DFT results

Calculations on the (11-20) Ni4Pd2Pt surface in R3m (film thickness 5.3 Å) with PBEsol yield a net magnetization of 0.58 μB/atom.